DFT results

According to optB88-vdW, hexagonal CuMg2Si (space group P63/mmc) has a density ρ of 3.19 g/cm³, an energy relative to competing phases of 182 meV/atom and a Fermi-level density of states of 0.31 per eV per atom.
At the r²SCAN level, Ta4WCN4 (space group C2) shows a density ρ of 15.11 g/cm³, a cohesive energy of 7.72 eV/atom and a Fermi-level density of states of 0.04 per eV per atom.
According to r²SCAN+rVV10, Li2InGaSi2Te2Se6 (space group P1) has a density ρ of 4.44 g/cm³, an energy relative to competing phases of 29 meV/atom and a cohesive energy of 3.54 eV/atom.
According to r²SCAN, Cs2Rb (space group P42/mnm) has a density ρ of 1.70 g/cm³, an energy relative to competing phases of 17 meV/atom, a cohesive energy of 0.70 eV/atom and a Fermi-level density of states of 1.05 per eV per atom.
At the r²SCAN level, CaRh2B2 (space group Fddd) shows a density ρ of 6.19 g/cm³, an energy relative to competing phases of -39 meV/atom, a cohesive energy of 5.77 eV/atom and a Fermi-level density of states of 0.16 per eV per atom.
At the r²SCAN+U level, triclinic TiCrO3 (space group P-1) shows a density ρ of 4.79 g/cm³ and an energy relative to competing phases of 23 meV/atom.
According to r²SCAN, orthorhombic HfZrO4 (HZO) (space group Pmma) has a density ρ of 6.51 g/cm³, an energy relative to competing phases of 41 meV/atom and a cohesive energy of 7.63 eV/atom.
At the r²SCAN level, monoclinic Hf8HgZn2C6Bi (space group P21/m) shows a density ρ of 12.08 g/cm³, an energy relative to competing phases of 18 meV/atom, a cohesive energy of 6.50 eV/atom and a Fermi-level density of states of 0.21 per eV per atom.
At the r²SCAN level, tetragonal Ta2Ge3 (space group I4/mmm) shows a density ρ of 11.79 g/cm³, an energy relative to competing phases of 235 meV/atom, a cohesive energy of 5.54 eV/atom and a Fermi-level density of states of 0.37 per eV per atom.
According to r²SCAN, monoclinic YCaLi3SiN4 (space group C2/m) has a density ρ of 3.50 g/cm³, an energy relative to competing phases of 68 meV/atom and a cohesive energy of 4.65 eV/atom.
According to r²SCAN, cubic Cu2Ti4O (space group Fd-3m) has a density ρ of 6.02 g/cm³, an energy relative to competing phases of -37 meV/atom, a cohesive energy of 5.17 eV/atom and a Fermi-level density of states of 0.57 per eV per atom.
According to r²SCAN, orthorhombic GaNa3SiO5 (space group Pna21) has a density ρ of 3.26 g/cm³, an energy relative to competing phases of 23 meV/atom and a cohesive energy of 4.83 eV/atom.
At the r²SCAN+rVV10 level, cubic Sc2NiMgTe4 (space group Fd-3m) shows a density ρ of 4.95 g/cm³, an energy relative to competing phases of 140 meV/atom, a cohesive energy of 4.16 eV/atom and a Fermi-level density of states of 0.14 per eV per atom.
According to r²SCAN+rVV10, tetragonal ThCaGeTe (space group P4/mmm) has a density ρ of 6.61 g/cm³, an energy relative to competing phases of 165 meV/atom, a cohesive energy of 5.03 eV/atom and a Fermi-level density of states of 0.11 per eV per atom.
At the r²SCAN+rVV10 level, orthorhombic ZrZnK2Se4 (space group Pmn21) shows a density ρ of 4.28 g/cm³ and a cohesive energy of 3.91 eV/atom.
According to r²SCAN, monoclinic AuPt5Ni26Ge29Si2B (space group Pm) has a density ρ of 9.21 g/cm³, a cohesive energy of 4.66 eV/atom and a Fermi-level density of states of 0.266 per eV per atom.
According to r²SCAN+rVV10, rhombohedral HfTe2 (hafnium ditelluride) (space group R-3m) has a density ρ of 7.56 g/cm³, an energy relative to competing phases of 12 meV/atom, a cohesive energy of 4.87 eV/atom and a Fermi-level density of states of 0.15 per eV per atom.
According to r²SCAN, monoclinic Ir2GeSb (space group P21/m) has a density ρ of 13.85 g/cm³, an energy relative to competing phases of 41 meV/atom, a cohesive energy of 5.46 eV/atom and a Fermi-level density of states of 0.19 per eV per atom.
According to r²SCAN+rVV10, triclinic HgSbTeF7 (space group P-1) has a density ρ of 5.89 g/cm³, an energy relative to competing phases of 50 meV/atom, a cohesive energy of 3.32 eV/atom and a Fermi-level density of states of 0.03 per eV per atom.
At the r²SCAN level, hexagonal Ta6Hf2B6C5 (space group P-6m2) shows a density ρ of 13.08 g/cm³, an energy relative to competing phases of 96 meV/atom, a cohesive energy of 7.87 eV/atom and a Fermi-level density of states of 0.20 per eV per atom.
At the PBEsol level, orthorhombic NiCa2Si3 (space group Pmmn) shows a density ρ of 3.33 g/cm³, an energy relative to competing phases of 13 meV/atom and a Fermi-level density of states of 0.37 per eV per atom.
At the r²SCAN level, orthorhombic Ti2AlO5 (space group Cmcm) shows a density ρ of 3.88 g/cm³, an energy relative to competing phases of 28 meV/atom, a cohesive energy of 6.65 eV/atom and a Fermi-level density of states of 0.26 per eV per atom.
According to r²SCAN, cubic SnNi4Sb12 (space group Im-3) has a density ρ of 7.61 g/cm³, an energy relative to competing phases of 74 meV/atom, a cohesive energy of 3.13 eV/atom and a Fermi-level density of states of 0.55 per eV per atom.
At the PBEsol level, hexagonal Pt2Cr2N (space group P63/mmc) shows a density ρ of 14.78 g/cm³, an energy relative to competing phases of 33 meV/atom and a Fermi-level density of states of 1.10 per eV per atom.
At the r²SCAN+U level, monoclinic NiZnSi2O6 (space group C2/c) shows a density ρ of 4.26 g/cm³ and an energy relative to competing phases of 11 meV/atom.
At the r²SCAN level, RbAgCuVTe4 (space group Ama2) shows a density ρ of 5.20 g/cm³, an energy relative to competing phases of 25 meV/atom and a cohesive energy of 3.17 eV/atom.
At the r²SCAN level, cubic CoReHf2 (space group Fm-3m) shows a density ρ of 15.00 g/cm³, a cohesive energy of 6.66 eV/atom and a Fermi-level density of states of 0.328 per eV per atom.
According to r²SCAN, hexagonal CuMgTh (space group P-62m) has a density ρ of 8.01 g/cm³, an energy relative to competing phases of -4 meV/atom, a cohesive energy of 3.95 eV/atom and a Fermi-level density of states of 0.86 per eV per atom.
When MoS2 (R3m) is measured, the density is 5.0098 g/cm³ (3R, single crystal). At the r²SCAN+D4 level, 3R-molybdenum disulfide (space group R3m) shows a density ρ of 4.89 g/cm³ and an energy relative to competing phases of -255 meV/atom.
According to r²SCAN+rVV10, triclinic In3Zn7Mg2Li3Se2S13 (space group P1) has a density ρ of 3.74 g/cm³ and a cohesive energy of 3.53 eV/atom.
At the r²SCAN level, orthorhombic CdPtMn (space group Imm2) shows a density ρ of 12.10 g/cm³, an energy relative to competing phases of 98 meV/atom, a cohesive energy of 3.73 eV/atom and a Fermi-level density of states of 0.28 per eV per atom.
According to r²SCAN+rVV10, tetragonal ZnRb2SiO4 (space group I-4) has a density ρ of 4.45 g/cm³, an energy relative to competing phases of -33 meV/atom and a cohesive energy of 4.78 eV/atom.